{"formula": "Bi2Sb4STe8", "sg": "Cm", "case": "2D slab, 1-layer slab", "xc": "rVV10", "electron affinity χ [eV]": 4.6}
{"formula": "ZnRe2O8", "sg": "P-3m1", "case": "sheet, 1 layer", "xc": "HSE03", "electron affinity χ [eV]": 4.5}
{"formula": "CdInPSe", "case": "(11-20)-oriented slab, slab thickness of about 8 Å, indexed in the ordered cell, P atoms nearest the surface replaced with As", "xc": "hybrid DFT (HSE06)", "electron affinity χ [eV]": 3.7}
{"formula": "CoFCl", "sg": "P21/m", "case": "2D slab, 1-layer slab", "xc": "sX-LDA", "electron affinity χ [eV]": 2.5}
{"formula": "KNaMoO2F4", "sg": "P4/nmm", "case": "(100)-oriented surface, film thickness 9.0 Å", "xc": "BLYP", "electron affinity χ [eV]": 4.8}
{"formula": "WMoS2Se2", "sg": "Pmc21", "case": "sheet, 1 layer", "xc": "r2SCAN+rVV10", "electron affinity χ [eV]": 4.0}
{"formula": "Hf2Ti2SnS10", "sg": "C2/m", "case": "sheet, 1 layer", "xc": "r2SCAN+rVV10+SOC", "electron affinity χ [eV]": 5.7}
{"formula": "Na2CrO4", "sg": "I-42m", "case": "(100)-oriented surface, film thickness 5.5 Å", "xc": "optPBE-vdW", "electron affinity χ [eV]": 3.4}
{"formula": "Cs2NaTiBr6", "sg": "Fm-3m", "case": "(110)-oriented surface, film thickness 11.5 Å", "xc": "DFT (r2SCAN)", "electron affinity χ [eV]": 4.5}
{"formula": "InPO4", "sg": "I-4", "case": "(100)-oriented surface, film thickness 7.8 Å", "xc": "hybrid DFT (HSE06)", "electron affinity χ [eV]": 4.3}
{"formula": "MoSi2O6", "sg": "C2/c", "case": "(001)-oriented surface, film thickness 9.7 Å", "xc": "DFT-PBEsol", "electron affinity χ [eV]": 6.7}
{"formula": "Sb2SSeTe", "sg": "C2/m", "case": "2D slab, 2 monolayers", "xc": "rVV10", "electron affinity χ [eV]": 4.9}
{"formula": "YBiO2I2", "case": "2D slab", "xc": "hybrid DFT (HSE06)", "remark": "doubtful", "electron affinity χ [eV]": 4.2}
{"formula": "BiGaO3", "sg": "P21/c", "case": "(001)-oriented surface, film thickness 3.8 Å", "xc": "hybrid DFT (HSE06)", "electron affinity χ [eV]": 2.0}
{"formula": "Eu2O2S", "sg": "P-3m1", "case": "(11-20)-oriented surface, film thickness 5.8 Å", "xc": "hybrid DFT (HSE06)", "remark": "doubtful", "electron affinity χ [eV]": 3.3}
{"formula": "KIn2ClBr2", "sg": "I4/mmm", "case": "(110)-oriented surface, film thickness 12.9 Å", "xc": "HLE16", "electron affinity χ [eV]": 2.3}